{"compound": "KNa3Cl4", "space_group": "Pm-3m", "method": "LAK", "remark": "doubtful: it includes the strain energy of another functional's geometry", "energy of mixing from NaCl and KCl in the Fm-3m structure [meV/atom]": 58.80}